Computed values

With r²SCAN + T-matrix and Boltzmann transport, we obtain for Y on Ge's site in rutile GeO2 [P42/mnm] (charge -1, no free-carrier scattering, averaged over directions) (remark: this method missed its lab check on dopants that give free carriers; the defect's scattering is probably a little low; rough, as an atom is too loosely held to be harmonic) a defect density required to reduce the lattice thermal conductivity by 10% at 300 K of 2.8e+19 cm^-3 and a defect density required to reduce the lattice thermal conductivity by 50% at 300 K of 4.2e+20 cm^-3. Calculations on interstitial Na in zinc-blende GaAs [F-43m] (charge +1, no free-carrier scattering) with HSE06 (partly with r²SCAN force constants) + T-matrix and Boltzmann transport (remark: the same calculation in r2SCAN missed its lab check on dopants that give free carriers; the defect's scattering is probably a little low) yield a defect density required to reduce the lattice thermal conductivity by 10% at 300 K of 2.5e+19 cm^-3 and a defect density required to reduce the lattice thermal conductivity by 50% at 300 K of 4.9e+20 cm^-3. Calculations on a Mn atom occupying an Al lattice site (MnAl) in alpha-aluminium oxide [R-3c] (defects with charge -1 and 5 unpaired electrons, no phonon scattering by free carriers, mean over crystal directions) with PBEsol (partly with r²SCAN force constants) + T-matrix and Boltzmann transport (remark: the same calculation in r2SCAN missed its lab check on dopants that give free carriers; the defect's scattering is probably a little low; leaves out scattering by the defect's spin or reorientation) yield a defect density required to reduce the lattice thermal conductivity by 10% at 300 K of 4.2e+19 cm^-3 and a defect density required to reduce the lattice thermal conductivity by 50% at 300 K of 8.7e+20 cm^-3. With PBEsol (partly with r²SCAN force constants) + T-matrix and Boltzmann transport, we obtain for Ga on Zn's site in wurtzite ZnO [P63mc] (charge +1, no free-carrier scattering, averaged over directions) (remark: the same calculation in r2SCAN missed its lab check on dopants that give free carriers; the defect's scattering is probably a little low) a defect density required to reduce the lattice thermal conductivity by 10% at 300 K of 1.3e+20 cm^-3.